{"compound": "amorphous indium gallium zinc oxide with an atomic ratio of In:Ga:Zn = 1:3:6", "system": "O atom (neighbours Ga at 1.81 Å (which has 4 O), Zn at 1.92 Å (4 O), Zn at 1.97 Å (4 O)), defect-free, melt-quenched sample 8, broadened by 1 eV, energy scale aligned to the experimental peak of ZnO", "method": "LAK with a full core hole on r2SCAN geometries", "remark": "such values missed their lab check; a learned potential made the glass", "O K-edge absorption onset at a cross section of 0.25 Mb [eV]": 532.33, "center of gravity of the O K-edge absorption from 528 to 548 eV [eV]": 538.61, "X-ray absorption peak energy Ep (O K edge, 1st of 4 peaks) [eV]": 534.5, "energy of the 2nd of 4 peaks in the O K-edge XANES [eV]": 536.2, "O K-edge XAS peak energy E_peak (3rd of 4) [eV]": 541.3, "location of the 4th of 4 maxima in the O K-edge absorption cross-section [eV]": 546.6}